- surface reaction BOC(CH₃)(CHC(CH₃)(O))(ads) → acac(ads) + B(ads) on Ir(111), acac: acetylacetonate: rev-vdW-DF2 (remark: this method missed its lab check) barrier height from the adsorbed reactant to the transition state 1.72 eV
- the reaction C2H6* → 2 CH3* on Al-terminated Al3Ta(110): rev-vdW-DF2 (remark: this method missed its lab check) barrier height from the adsorbed reactant to the transition state 2.57 eV, transition-state level on the energy profile, with the gas-phase reactant as zero 2.36 eV
- H-transfer step from adsorbed SiH₂F₂ to the Mo(321) surface, SiH₂F₂* → SiHF₂* + H*: r²SCAN+rVV10//rev-vdW-DF2 (remark: the same calculation in rev-vdW-DF2 missed its lab check; it probably has a faster way to split) barrier height from the adsorbed reactant to the transition state 0.01 eV, transition-state level on the energy profile, with the gas-phase reactant as zero -2.32 eV
- dissociation step Mo(NH₃)(CO)₂(ad) → Mo(CO)₂(ad) + NH₃(ad) on β-Mo₂N(001) with mixed Mo/N termination: rev-vdW-DF2 (remark: this method missed its lab check; the surface itself rearranges) barrier height from the adsorbed reactant to the transition state 1.32 eV
- reaction CNH* → CN* + H* on Al/Ni-terminated NiAl(110) precovered with 6.4 CN per nm², surface cell area 0.94 nm²: RPBE//rev-vdW-DF2 (remark: the layer rearranges into a higher form than its reference, and a lower one may exist) barrier height from the adsorbed reactant to the transition state 1.62 eV, transition-state energy relative to the separately adsorbed products 1.31 eV, difference in gas-referenced transition-state energy between the covered and clean surfaces (covered − clean) 1.17 eV
- decomposition of CH₃NH* into CH₂NH* and H* over Si/Ti-terminated TiSi₂(131) in the C54 phase (lattice constants ordered a < b < c): rev-vdW-DF2 (remark: this method missed its lab check; the barrier may be too low, as DFT didn't follow the whole path) barrier height from the adsorbed reactant to the transition state 1.02 eV
- surface reaction cyclo[CH(O)CHCHCHCHCH](ads) → cyclo[CCH(O)CHCHCHCH](ads) + H(ads) on Ru(101̄1): optB88-vdW//rev-vdW-DF2 (remark: the same calculation in rev-vdW-DF2 missed its lab check) barrier height from the adsorbed reactant to the transition state 0.73 eV
- elementary step CH₃OH* → CH₂OH* + H* on Cl-covered Rh(111) with 7.0 preadsorbed Cl atoms per nm², surface cell area 1.01 nm²: r²SCAN+rVV10//rev-vdW-DF2 (remark: the same calculation in rev-vdW-DF2 missed its lab check on clean surfaces' barriers; the slab's lower magnetic state isn't used) barrier height from the adsorbed reactant to the transition state 0.97 eV, transition-state energy relative to the separately adsorbed products 0.51 eV, transition-state level on the energy profile, with the gas-phase reactant as zero 0.35 eV, difference in gas-referenced transition-state energy between the covered and clean surfaces (covered − clean) 0.53 eV
- reaction Ir(EtCp)(cod)* → Ir(cod)* + (EtCp)* on Al/Ir-terminated IrAl(110), cod: 1,5-cyclooctadiene: optB88-vdW//rev-vdW-DF2 (remark: the same calculation in rev-vdW-DF2 missed its lab check; the saddle is mainly another motion than the bond's breaking) barrier height from the adsorbed reactant to the transition state 1.28 eV, transition-state level on the energy profile, with the gas-phase reactant as zero 0.15 eV
- the reaction Co(CH3C(O)CHC(CH2)O)* → Co* + CH3C(O)CHC(CH2)O* on Co(0001): RPBE//rev-vdW-DF2 barrier height from the adsorbed reactant to the transition state 0.68 eV
- reaction cyclo[C(CF3)CHC(CF3)OSiHO]* → SiHOC(CF3)(CHC(CF3)(O))* on Cu(111): RPBE//rev-vdW-DF2 barrier height from the adsorbed reactant to the transition state 1.26 eV
- CH₂NCH₂* dissociation to CH₂N* + CH₂* on NiSi₂(111)-Si: RPBE//rev-vdW-DF2 barrier height from the adsorbed reactant to the transition state 1.20 eV